Computed values

When Al4HfZrC5 [R3m] is calculated with SevenNet-l3i5 (machine-learned potential), the bulk modulus is 176 GPa.